Computed values

N-decorated O vacancy near the interface of amorphous Al2O3 on amorphous InGaZn4O7, distance from interface 1 into the amorphous InGaZn4O7: 6.4 Å by r2SCAN (remark: one site in one model; one charge is only metastable; the glass itself may hold the carrier; includes a wider rearrangement of the stack; the same calculation in HSE06 missed its lab check) => transition level above valence band of amorphous InGaZn4O7 (+4/+3) -0.02 eV
Ga_Hf defect near the interface between amorphous HfO2 and the amorphous InGaZn4O7 beneath it, a-HfO2 side, 6.0 Å from interface 2, site with 6 O nearest neighbors by TASK (remark: one site in one model; one charge is only metastable; involves a charge at which the stack's own anions bond to each other; not converged with the cell's size; the same calculation in HSE06 missed its lab check) => transition level above valence band of amorphous InGaZn4O7 (+3/+2) -1.13 eV